DFT results

compound & symmetry & system & functional & computed E$_{gap}$ [eV] \\
\hline
WMoO6 & Imma & - & GGA-PBEsol & 0.18 \\
AgCu$_2$Al & R3m & pressurized to 6 GPa & SCAN & 0.00 \\